DFT results

- P4/mmm TiAl(101) on P3121 GaPO4(10-10), fit 3: r²SCAN+rVV10 shortest distance across 1.88 Å, interface dipole 0.377 eV
- AlInN2(100) [wurtzite (11-20)] deposited on PbF2(110): r²SCAN+rVV10 with HSE06 band edges valence offset (film less substrate) 1.83 eV, conduction offset (film less substrate) -1.08 eV